Computed values

We ran DFT (r2SCAN) on Ca2Au2Sn (P4/mbm) and found that its spectral width of the indefinite-permittivity range is 0.00 eV and its average interband ε₂ between 800 and 2500 nm is 35.
We ran DFT (r2SCAN) on IrAsP (P21/c) and found that its 46 component of the elastic stiffness tensor in Voigt notation is -30.5 GPa.
We ran r2SCAN+U on barium iron oxide (Ba3Fe2O6) (I4/mmm) and found that its shear modulus is 49.1 GPa, its modulus of elasticity is 127 GPa, its Poisson ratio (ν) is 0.30, its density is 5.98 g/cm3, its bulk modulus −V(∂P/∂V) is 105 GPa and its universal anisotropy index (5G_V/G_R + K_V/K_R − 6) is 1.1.
When La2MnAgN (P4/mmm) is calculated with DFT (r2SCAN), the Mn–N nearest-neighbor distance is 1.91 angstrom, the La–N nearest-neighbor distance is 2.66 angstrom and the La–Ag nearest-neighbor distance is 3.27 angstrom.
When C8H14F3PS (P-1) is calculated with hybrid DFT (HSE06), the theoretical lowest direct bandgap is 5.28 eV and the theoretical electronic band gap E_g with SOC included is 5.24 eV.
When the Y-Rh-Ga compound YRhGa6 (P4/mmm) is calculated with DFT (r2SCAN), the Ga 4p orbital occupancy per atom is 2.1 and the Ga 4p-band center vs. E_F (occupied states) is -3.92 eV.
We ran r2SCAN shifted to the HSE06 gap on lead yttrium silver fluoride (PbYAgF6) (P-31c) and found that its real part of the refractive index at 589 nm with the electric field perpendicular to c is 1.60 and its index of refraction for c-polarized light (589 nm) is 1.59.
We ran DFT (r2SCAN) on the Cu-Ag compound CuAg6 (I4/mmm) and found that its bulk modulus is 109 GPa.
We ran r2SCAN+rVV10 on C16H10CdCl2N10S2 (P-1) and found that its 11 component of the elastic stiffness tensor in Voigt notation is 21.7 GPa, its 12 component of the elastic stiffness tensor in Voigt notation is 10.2 GPa, its 13 component of the elastic stiffness tensor in Voigt notation is 9.7 GPa, its 22 component of the elastic stiffness tensor in Voigt notation is 12.0 GPa, its 23 component of the elastic stiffness tensor in Voigt notation is 7.0 GPa and its 33 component of the elastic stiffness tensor in Voigt notation is 53.6 GPa.
When MgNbRu2 (P4/mmm) is calculated with DFT (r2SCAN), the shear modulus is 87.0 GPa, the modulus of elasticity is 224 GPa, the Poisson ratio (ν) is 0.29, the density is 8.63 g/cm3, the bulk modulus −V(∂P/∂V) is 172 GPa and the universal anisotropy index (5G_V/G_R + K_V/K_R − 6) is 0.33.
We ran DFT (r2SCAN) on TiNbGa6 (P4/mmm) and found that its V_zz(Ti) is -1.56 ×10²¹ V/m², its electric field gradient asymmetry η at the titanium nucleus is 0.00, its Ti quadrupolar coupling constant C_Q (absolute value) is 9.34 MHz, its highest Ti NQR frequency is 2.00 MHz, its V_zz(Nb) is -5.26 ×10²¹ V/m² and its electric field gradient asymmetry η at the niobium nucleus is 0.00.
When rubidium scandium uranium sulfide (Rb3ScU2S6) (C2/m) is calculated with r2SCAN+rVV10, the spin polarisation of the current is 100 %.
We ran DFT (r2SCAN) on YIr3P (I4mm) and found that its optical absorption per unit volume of a small spherical particle in water between 400 and 700 nm is 14 μm²/μm³ and its optical absorption per unit volume of a small spherical particle in water between 700 and 1350 nm is 3.6 μm²/μm³.
We ran DFT (r2SCAN) on ZrNi9Sb2 (P4/mmm) and found that its R(450 nm) is 50 %, its R(550 nm) is 51 %, its R(633 nm) is 63 % and its R(650 nm) is 64 %.
When barium gallium plutonium sulfide (Ba2GaPuS5) (Cmc21) is calculated with r2SCAN+rVV10, the magnetization M is 0.00 μ_B/atom.
When strontium nickel gold phosphide (SrNiAuP) (P4/nmm) is calculated with DFT (r2SCAN), the spectral width of the indefinite-permittivity range is 0.00 eV and the average interband ε₂ between 800 and 2500 nm is 31.